crystal & symmetry & case & method & remark & result \\
\hline
BaAl$_{2}$O$_{4}$ (barium aluminum oxide) & No. 182 & under biaxial strain of -2.4% in the (0001) plane & r2SCAN meta-GGA & doubtful & hole effective mass (harmonic mean over directions) 1.923 m_0 \\
BiSbOSe2 & Cmc21 & on the lattice of BiSbOS2 & r2SCAN meta-GGA & doubtful & hole effective mass (harmonic mean over directions) 0.408 m_0 \\
As2S3 & Pnma & on the lattice of As2Se3 & r²SCAN+rVV10 & - & hole effective mass (harmonic mean over directions) 1.628 m_0 \\
IrSbS & No. 14 & - & r2SCAN meta-GGA & - & hole effective mass (harmonic mean over directions) 0.407 m_0 \\
BaPb$_{3}$O$_{4}$ & No. 65 & - & HSE12 & doubtful & hole effective mass (harmonic mean over directions) 0.193 m_0 \\
YInPb$_{2}$O$_{7}$ & No. 74 & - & r2SCAN meta-GGA & - & hole effective mass (harmonic mean over directions) 0.972 m_0 \\
cubic perovskite strontium metasilicate & - & under biaxial strain of -1% in the (001) plane & HSE06 hybrid DFT & doubtful & hole effective mass (harmonic mean over directions) 0.873 m_0 \\
PbZnTe$_{2}$ & No. 160 & +2% biaxial (0001) strain at constant perpendicular cell length & rVV10 & - & hole effective mass (harmonic mean over directions) 0.369 m_0; strain energy E$_{s}$ 6.152 meV/atom; mean in-plane stress σ$_{∥}$ (positive = tensile) 1.324 GPa \\
Ag$_{2}$MgSiO$_{4}$ & No. 82 & P = 4 GPa & DFT (PBEsol) & - & hole effective mass (harmonic mean over directions) 2.256 m_0 \\
PbSb$_{2}$O$_{6}$ (lead metaantimonate) & No. 162 & under biaxial strain of -1.5% in the (0001) plane & DFT (PBEsol) & - & hole effective mass (harmonic mean over directions) 0.648 m_0; strain energy E$_{s}$ 5.865 meV/atom; mean in-plane stress σ$_{∥}$ (positive = tensile) -4.146 GPa \\
PbZnSSe & No. 186 & - & DFT-LDA & - & hole effective mass (harmonic mean over directions) 0.603 m_0 \\
Mg$_{2}$Hg$_{3}$Te$_{5}$ & No. 119 & under biaxial strain of -0.8% in the (001) plane & r2SCAN meta-GGA & - & hole effective mass (harmonic mean over directions) 0.174 m_0; strain energy E$_{s}$ 0.547 meV/atom; mean in-plane stress σ$_{∥}$ (positive = tensile) -0.313 GPa \\
BaMgS$_{2}$ & No. 59 & - & r2SCAN meta-GGA & - & hole effective mass (harmonic mean over directions) 0.632 m_0; G$_{Hill}$ 27.69 GPa; VRH Young's modulus 70.79 GPa; Poisson's ratio (Hill) 0.278; longitudinal sound speed in the polycrystalline material 4.946 km/s \\
Si$_{2}$CN$_{4}$ & No. 41 & -4.5% biaxial (010) strain at constant perpendicular cell length & r2SCAN meta-GGA & - & hole effective mass (harmonic mean over directions) 1.722 m_0; strain energy E$_{s}$ 33.10 meV/atom; mean in-plane stress σ$_{∥}$ (positive = tensile) -9.218 GPa \\
SrTaH$_{7}$ & No. 11 & - & LMBJ & - & hole effective mass (harmonic mean over directions) 2.879 m_0 \\
C$_{5}$H$_{4}$N$_{2}$O$_{3}$Se$_{2}$ & No. 2 & - & r²SCAN+D3(BJ) & - & hole effective mass (harmonic mean over directions) 2.214 m_0 \\
hexagonal LiO & P63/mmc & - & DFT (PBEsol) & - & hole effective mass (harmonic mean over directions) 2.781 m_0 \\
AgAlO$_{2}$ (silver aluminium oxide) & No. 194 & - & PBEsol+D3(BJ) & doubtful & hole effective mass (harmonic mean over directions) 2.886 m_0 \\
CTe$_{2}$ (carbon ditelluride) & No. 60 & - & GLLB-SC & doubtful & hole effective mass (harmonic mean over directions) 0.503 m_0 \\
PbCd$_{6}$S$_{7}$ & No. 160 & - & DFT (PBEsol) & doubtful & hole effective mass (harmonic mean over directions) 0.481 m_0 \\
SiCl$_{3}$ & No. 148 & under biaxial strain of -1.6% in the (0001) plane & HLE17 & doubtful & hole effective mass (harmonic mean over directions) 3.445 m_0 \\
Hg$_{3}$Be$_{5}$S$_{7}$Se & No. 156 & - & DFT (PBEsol) & - & hole effective mass (harmonic mean over directions) 0.477 m_0 \\
HfGeO$_{4}$ (hafnium germanate) & No. 59 & - & r2SCAN meta-GGA & - & hole effective mass (harmonic mean over directions) 1.365 m_0 \\
Al$_{8}$C$_{2}$S$_{7}$O & No. 8 & under biaxial strain of +0.75% in the (010) plane & MS-PBEl & doubtful & hole effective mass (harmonic mean over directions) 0.939 m_0 \\